formula, system, method, remark, result
an adlayer of MoCp on Si-terminated hexagonal MoSi2(10-11), 1.78 nm² cell, rev-vdW-DF2, at best metastable in rev-vdW-DF2; lies above a mixture of thinner and denser layers in rev-vdW-DF2, work function (2.2 per nm²) 3.98 eV; mean Bader charge per adsorbate (2.2 per nm²) 0.22 e
gaseous RuBr2⁻, "quartet, anion of: ruthenium dibromide", ωB97X-D3(BJ), -, zero-point energy 0.035 eV
interstitial C at the coincidence interface of Al-terminated θ-CuAl2(001) with Ti(0001), "one solute atom per 1.08 nm², matched at 3:15 surface cells, rotated by 15°, Ti strained by 0.1% and -3.6%", DFT (PBEsol), "the same calculation in r2SCAN missed its lab check; an idealized interface, with no sites tried inside the Ti; the partner has distorted; the interface was relaxed in a higher electronic state; the conductor would break within itself first", Rice-Wang change in the work of separation per solute atom (negative if embrittling) (solute on the Ti fracture surface) 0.18 eV
single gas-phase pair of neutral N and La atoms, "lowest electronic state found, relative to the separate atoms", scalar-relativistic LDA, not checked against measurements, interaction energy (0.5 Å apart) 768.3 eV; interaction energy (0.6 Å apart) 434.3 eV; interaction energy (0.7 Å apart) 261.0 eV; interaction energy (0.8 Å apart) 160.8 eV; interaction energy (0.9 Å apart) 96.69 eV; interaction energy (1 Å apart) 54.66 eV